Simulation summary

We ran r2SCAN+U on Na2CoGeO4 in Pmn2_1 and found that its lowest optical vibration at Γ is 83 cm⁻¹.
We ran r2SCAN+rVV10 on GeAsSe in Pnna and found that its lowest optical vibration at Γ is 26 cm⁻¹, its highest vibration at Γ, with the longitudinal shift is 323 cm⁻¹ and its mean frequency of the polar vibrations is 75 cm⁻¹.
When tetradymite (Bi2Te2S) in R-3m is calculated with r2SCAN+rVV10, the lowest optical vibration at Γ is 36 cm⁻¹, the highest vibration at Γ, with the longitudinal shift is 228 cm⁻¹ and the static permittivity across the layers is 16.41.
We ran r2SCAN+rVV10 on Ag2CdSiTe4 in I-4 and found that its lowest optical vibration at Γ is 21 cm⁻¹, its highest vibration at Γ, with the longitudinal shift is 344 cm⁻¹ and its largest principal static permittivity is 11.3.
When Ca3ZnTe4 in P-43m is calculated with r2SCAN+rVV10, the lowest optical vibration at Γ is 35 cm⁻¹, the highest vibration at Γ, with the longitudinal shift is 229 cm⁻¹ and the mean frequency of the polar vibrations is 169 cm⁻¹.
When CuZnW2O8 in P1 is calculated with r²SCAN, the lowest optical vibration at Γ is 81 cm⁻¹.
When Cs2V5O13 in I4mm is calculated with r2SCAN+U, the lowest optical vibration at Γ is 35 cm⁻¹.
We ran r²SCAN on perovskite GdInO3 and found that its lowest optical vibration at Γ is 51 cm⁻¹.
When NaErTi2O6 in Pmc2_1 is calculated with r2SCAN+rVV10, the lowest optical vibration at Γ is 115 cm⁻¹, the highest vibration at Γ, with the longitudinal shift is 872 cm⁻¹ and the mean frequency of the polar vibrations is 198 cm⁻¹.
We ran r2SCAN+U on Mg3NiO4 in Pm-3m and found that its lowest optical vibration at Γ is 226 cm⁻¹.
When Zr6CN2 in P4_2/mnm is calculated with r²SCAN, the lowest optical vibration at Γ is 68 cm⁻¹ and the highest vibration at Γ, without the longitudinal shift is 589 cm⁻¹.
When Sc10Tl4O3 in I4/mmm is calculated with r²SCAN, the lowest optical vibration at Γ is 41 cm⁻¹ and the highest vibration at Γ, without the longitudinal shift is 472 cm⁻¹.
When Ca2Mo3O8 in P-1 is calculated with r2SCAN+U, the lowest optical vibration at Γ is 131 cm⁻¹.
We ran r2SCAN+rVV10 on Ag2BeSiS4 in I-4 and found that its lowest optical vibration at Γ is 36 cm⁻¹, its highest vibration at Γ, with the longitudinal shift is 577 cm⁻¹ and its largest principal static permittivity is 8.46.
When Cu2MoO5 in C2/m is calculated with r²SCAN, the lowest optical vibration at Γ is 64 cm⁻¹.
We ran r2SCAN+U on Ni5ZrO4(BO3)2 in Pmc21 and found that its lowest optical vibration at Γ is 66 cm⁻¹.
When Na2ZnSiO4 in Pc is calculated with r2SCAN+rVV10, the lowest optical vibration at Γ is 100 cm⁻¹ and the highest vibration at Γ, with the longitudinal shift is 991 cm⁻¹.
We ran r2SCAN+U on CuMg2V2O8 in P21/c and found that its lowest optical vibration at Γ is 116 cm⁻¹.
We ran r2SCAN+rVV10 on defect chalcopyrite HgIn2Te4 and found that its lowest optical vibration at Γ is 37 cm⁻¹, its highest vibration at Γ, with the longitudinal shift is 184 cm⁻¹ and its largest principal static permittivity is 14.1.
When Dy2VO5 in Pnma is calculated with r2SCAN+U, the lowest optical vibration at Γ is 74 cm⁻¹.
We ran r2SCAN+rVV10 on Ca2LaAgF8 in I4/mmm and found that its lowest optical vibration at Γ is 96 cm⁻¹ and its highest vibration at Γ, with the longitudinal shift is 449 cm⁻¹.
We ran r2SCAN+U on Ni2P2O7 in C2/m and found that its lowest optical vibration at Γ is 93 cm⁻¹.
We ran r2SCAN+rVV10 on MgGa2SiN4 in Pmn2_1 and found that its lowest optical vibration at Γ is 145 cm⁻¹, its highest vibration at Γ, with the longitudinal shift is 938 cm⁻¹ and its mean frequency of the polar vibrations is 533 cm⁻¹.
We ran r2SCAN+U on Fe9Ti7O24 in P1 and found that its lowest optical vibration at Γ is 115 cm⁻¹.
When Li5Fe3Sb2O10 in P1 is calculated with r2SCAN+U, the lowest optical vibration at Γ is 63 cm⁻¹.
We ran r2SCAN+rVV10 on Mg3CdTe4 in P-43m and found that its lowest optical vibration at Γ is 44 cm⁻¹, its highest vibration at Γ, with the longitudinal shift is 287 cm⁻¹ and its mean frequency of the polar vibrations is 140 cm⁻¹.
We ran r²SCAN on Ni2Se in P4/nmm and found that its lowest optical vibration at Γ is 37 cm⁻¹ and its highest vibration at Γ, without the longitudinal shift is 228 cm⁻¹.
When K4GeSe4 in Pnma is calculated with r2SCAN+rVV10, the lowest optical vibration at Γ is 31 cm⁻¹, the highest vibration at Γ, with the longitudinal shift is 297 cm⁻¹ and the polar coupling factor 1/ε∞ − 1/ε0 is 0.1441.
When Ag2HgSnS4 in Pmn21 is calculated with r2SCAN+rVV10, the lowest optical vibration at Γ is 18 cm⁻¹, the highest vibration at Γ, with the longitudinal shift is 360 cm⁻¹ and the largest principal static permittivity is 17.4.
When orthorhombic perovskite GdGaO3 is calculated with r²SCAN, the lowest optical vibration at Γ is 90 cm⁻¹.
When Cd3MnTe4 in Pmm2 is calculated with r²SCAN, the lowest optical vibration at Γ is 34 cm⁻¹.
When Mg3MnTe4 in I-42m is calculated with r²SCAN, the lowest optical vibration at Γ is 56 cm⁻¹.